Simulation summary

At the r²SCAN+rVV10 level, BaCdOSe (P63mc) shows a CBM effective mass of 0.23 m0.